Simulation summary

LDA run on antipolar Pbca phase of ZrO₂ with Al and Ta substituted on 6.25% and 6.25% of the cation sites, respectively, clamped to the polar phase's (001) plane at 0% biaxial strain, in its own lowest orientation, one quasi-random Zr28Al2Ta2O64 cell (remark: not checked against measurements) finished: min(a_pc, b_pc, c_pc) = 4.948 angstrom, intermediate pseudo-cubic cell parameter = 4.977 angstrom, longest pseudocubic lattice constant = 5.208 angstrom
PBEsol run on tetragonal (P42/nmc) ZrO2, clamped to the polar phase's (011) plane at -3% biaxial strain, in its own lowest orientation (remark: not checked against measurements) finished: min(a_pc, b_pc, c_pc) = 5.060 angstrom
PBEsol run on non-polar orthorhombic (Pbcn) HfO2 with Nd on 6.25% of the cation sites and compensating vacancies on 1.56% of the O sites, clamped to the polar phase's (111) plane at +2% biaxial strain, in its own lowest orientation, one quasi-random Hf30Nd2O63 cell (remark: not checked against measurements) finished: min(a_pc, b_pc, c_pc) = 5.045 angstrom, intermediate pseudo-cubic cell parameter = 5.206 angstrom, longest pseudocubic lattice constant = 5.502 angstrom
r2SCAN+rVV10 run on monoclinic (P21/c) Hf0.5Zr0.5O2 with Zn on 3.12% of the cation sites and W on 3.12% of the cation sites, stress-free, one quasi-random Hf15Zr15ZnWO64 cell (remark: not checked against measurements) finished: min(a_pc, b_pc, c_pc) = 5.099 angstrom, intermediate pseudo-cubic cell parameter = 5.197 angstrom, longest pseudocubic lattice constant = 5.264 angstrom
PBEsol run on antipolar orthorhombic (Pbca) ZrO2 with N on 3.12% of the anion sites and compensating vacancies on 1.56% of the O sites, clamped to the polar phase's (111) plane at -2% biaxial strain, in its own lowest orientation, Zr32O61N2 cell (remark: not checked against measurements) finished: min(a_pc, b_pc, c_pc) = 5.005 angstrom, intermediate pseudo-cubic cell parameter = 5.054 angstrom, longest pseudocubic lattice constant = 5.206 angstrom
r2SCAN+rVV10 run on non-polar orthorhombic (Pbcn) HfO2 with Gd on 6.25% of the cation sites and compensating vacancies on 1.56% of the O sites, clamped to the polar phase's (001) plane at -2% biaxial strain, in its own lowest orientation, one quasi-random Hf30Gd2O63 cell (remark: not checked against measurements) finished: min(a_pc, b_pc, c_pc) = 4.936 angstrom, intermediate pseudo-cubic cell parameter = 5.146 angstrom, longest pseudocubic lattice constant = 5.670 angstrom
r2SCAN run on tetragonal (P42/nmc) Hf0.5Zr0.5O2 with Si on 6.25% of the cation sites and Ce on 6.25% of the cation sites, stress-free, one quasi-random Hf14Zr14Si2Ce2O64 cell (remark: not checked against measurements; the tetragonal cell is distorted, and is tetragonal only on average) finished: min(a_pc, b_pc, c_pc) = 5.069 angstrom, intermediate pseudo-cubic cell parameter = 5.096 angstrom, longest pseudocubic lattice constant = 5.281 angstrom
PBEsol run on antipolar o-ZrO₂ (Pbca) with 12.5% Ga cation substitution compensated by 3.12% vacancies on the O sublattice, clamped to the polar phase's (001) plane at 0% biaxial strain, in its own lowest orientation, one quasi-random Zr28Ga4O62 cell (remark: not checked against measurements) finished: min(a_pc, b_pc, c_pc) = 5.032 angstrom, intermediate pseudo-cubic cell parameter = 5.036 angstrom, longest pseudocubic lattice constant = 5.249 angstrom
LDA run on (Mg, Nb) co-doped monoclinic ZrO₂ (P21/c) with 6.25% Mg and 12.5% Nb on the cation sites, stress-free, one quasi-random Zr26Nb4Mg2O64 cell (remark: not checked against measurements) finished: min(a_pc, b_pc, c_pc) = 5.051 angstrom, intermediate pseudo-cubic cell parameter = 5.153 angstrom, longest pseudocubic lattice constant = 5.214 angstrom
PBEsol run on ZrO₂ in the polar orthorhombic phase (space group Pca2_1, No. 29) with uncompensated V_O on 1.56% of O sites, clamped to the polar phase's (001) plane at -2% biaxial strain, in its own lowest orientation, Zr32O63 cell (remark: not checked against measurements) finished: min(a_pc, b_pc, c_pc) = 4.950 angstrom, intermediate pseudo-cubic cell parameter = 5.150 angstrom, longest pseudocubic lattice constant = 5.271 angstrom
r2SCAN run on polar orthorhombic Hf₀.₅Zr₀.₅O₂ (space group Pca2_1) with 6.25% of the cations replaced by La and 6.25% by Ta, clamped to the polar phase's (001) plane at -2% biaxial strain, in its own lowest orientation, one quasi-random Hf14Zr14La2Ta2O64 cell (remark: not checked against measurements) finished: min(a_pc, b_pc, c_pc) = 4.987 angstrom, intermediate pseudo-cubic cell parameter = 5.185 angstrom, longest pseudocubic lattice constant = 5.311 angstrom
r2SCAN run on tetragonal P42/nmc Hf₀.₅Zr₀.₅O₂ with La substituting 6.25% of the cation sites and H substituting 3.12% of the anion sites, stress-free, one quasi-random Hf15Zr15La2O62H2 cell (remark: not checked against measurements) finished: min(a_pc, b_pc, c_pc) = 5.114 angstrom, intermediate pseudo-cubic cell parameter = 5.129 angstrom, longest pseudocubic lattice constant = 5.238 angstrom
r2SCAN run on polar orthorhombic (Pca21) HfO2 with La on 6.25% of the cation sites and Nb on 6.25% of the cation sites, clamped to the polar phase's (001) plane at +2% biaxial strain, in its own lowest orientation, one quasi-random Hf28La2Nb2O64 cell (remark: not checked against measurements) finished: min(a_pc, b_pc, c_pc) = 5.019 angstrom, intermediate pseudo-cubic cell parameter = 5.172 angstrom, longest pseudocubic lattice constant = 5.382 angstrom
r2SCAN run on polar orthorhombic HfO₂ with Ti substituting for 12.5% of the cations, clamped to the polar phase's (111) plane at +2% biaxial strain, in its own lowest orientation, one quasi-random Hf28Ti4O64 cell (remark: not checked against measurements) finished: min(a_pc, b_pc, c_pc) = 5.022 angstrom, intermediate pseudo-cubic cell parameter = 5.061 angstrom, longest pseudocubic lattice constant = 5.325 angstrom
r2SCAN+rVV10 run on tetragonal (P42/nmc) HfO2 with Li on 6.25% of the cation sites and compensating vacancies on 4.69% of the O sites, stress-free, one quasi-random Hf30Li2O61 cell (remark: not checked against measurements; the tetragonal cell is distorted, and is tetragonal only on average) finished: min(a_pc, b_pc, c_pc) = 5.074 angstrom, intermediate pseudo-cubic cell parameter = 5.087 angstrom, longest pseudocubic lattice constant = 5.097 angstrom
LDA run on antipolar o-Hf₀.₇₅Zr₀.₂₅O₂ (Pbca) with 3.12% Sr cation substitution compensated by 1.56% vacancies on the O sublattice, stress-free, one quasi-random Hf23Zr8SrO63 cell (remark: not checked against measurements) finished: min(a_pc, b_pc, c_pc) = 4.963 angstrom, intermediate pseudo-cubic cell parameter = 5.035 angstrom, longest pseudocubic lattice constant = 5.198 angstrom